{"compound": "rhombohedral Ga2SeTe2", "space_group": "#166", "method": "rVV10", "mass per unit volume [g/cm³]": 5.965, "average nearest-neighbour interatomic distance [Å]": 2.796, "a-axis lattice constant [Å]": 4.077, "lattice parameter c [Å]": 27.48, "mean bond length between the Ga site and its 6 nearest neighbours [Å]": 2.840}
{"compound": "cubic Mn4Pd4BiSb3", "space_group": "#215", "method": "GGA-PBEsol", "mass per unit volume [g/cm³]": 8.662, "average nearest-neighbour interatomic distance [Å]": 2.650, "a-axis lattice constant [Å]": 6.161, "mean bond length between the Pd site and its 8 nearest neighbours [Å]": 2.668}